* monoclinic Mg3CdZn2Se6 (magnesium cadmium zinc selenide) [Cm, No. 8], neutral Cd antisite on the Zn site (CdZn) (site 2 of 2), 36-atom simulation cell, with respect to the elemental phases: r2SCAN+D3(BJ)-ATM formation enthalpy 0.12 eV
* rhombohedral MgCd2ZnS4 (magnesium cadmium zinc sulfide) [R3m, No. 160]: SevenNet-l3i5+D3(BJ) (machine-learned potential) enthalpy of formation -0.92 eV/atom
* Cs2NaScH6 [Fm-3m]: LDA+SOC calculated bandgap 2.44 eV
* rhombohedral Ti2Nb2C3N(11-20) [R-3m, No. 166], 6.2 Å thick film: DFT-PBEsol γ_surf 3.40 J/m²
* MgPdF4 (magnesium palladium fluoride), (010) surface slab, ~13 Å thick ({110} of the parent tetragonal lattice), outermost F replaced by H: DFT-PBEsol vertical distance between the top and bottom atoms 12.11 Å, minimum distance d_min from a substitution site to any atom in the rest of the slab 1.950 Å
* tetragonal BaLa2Mn2O7 (barium lanthanum manganese oxide) [I4/mmm, No. 139], neutral missing Mn atom (VMn), 24-atom host supercell: r2SCAN+rVV10 density of states within about 0.4 eV of the Fermi energy 0.236 states/eV per atom, degree of spin polarisation around EF 72.82 %, M_tot per cell 9 μB, largest local magnetic moment (spin contribution) 2.662 μB
* orthorhombic YAlO3, Hg replacing Al (HgAl), 1 out of 8: MACE-MPA-0 (machine-learned potential) substitution energy 9.55 eV
* Fe-Co-Ni compound FeCo6Ni2, (001) surface slab, ~10 Å thick, indexed on the ordered crystal's axes, outermost Co replaced by Pt: MS-PBEl work function Φ 5.06 eV